crystal & symmetry & case & theory & remark & result \\
\hline
ferroelectric orthorhombic hafnium oxide & - & Ti-on-Hf substitution neighboring the O self-interstitial, charge -1, spin 1/2, about C1 symmetry, nucleus: Hf with 7 O at 2.06 to 2.23 Å, 2.06 Å from the atom with the most spin & DD-PBE0 on HSE06 geometries & this charge is never the stable one; the electron may be partly the host's own & atomic spin population (Voronoi partitioning) -0.009 electrons \\
4H-silicon carbide & No. 186 & P-on-Si substitution neighboring a vanadium-on-Si substitution, 4H polytype, charge +1, spin 1/2, on the quasi-cubic site of Si and the quasi-cubic site of Si, about C1 symmetry, nucleus: Si with 4 C at 1.87 to 1.89 Å, 3.1 Å from the atom with the most spin & PBEsol on HSE06 geometries & - & atomic spin population (Voronoi partitioning) 0.012 electrons \\
2H-aluminum nitride & - & Zr-on-Al substitution neighboring an Al vacancy, charge 0, spin 1, about Cs symmetry, nucleus: Al with 4 N at 1.87 to 1.89 Å, 1.87 Å from the atom with the most spin, mean of 2 alike, the lower in isotropic coupling's size of 2 such & HSE06 hybrid DFT & - & atomic spin population (Voronoi partitioning) 0.001 electrons; site-projected net spin of s character (PAW sphere) -0.003 electrons; integrated p spin density inside the atomic PAW sphere -0.005 electrons; integrated d spin density inside the atomic PAW sphere 0.004 electrons \\
diamond cubic silicon & - & substitutional B neighboring substitutional Te, charge 0, spin 1/2, about Cs symmetry, nucleus: Si with 3 Si at 2.33 to 2.34 Å and 1 Te at 2.66 Å, with the most spin, mean of 2 alike & PBEsol on HSE06 geometries & the cell is far too small for this state; sensitive to the k-mesh & atomic spin population (Voronoi partitioning) 0.068 electrons \\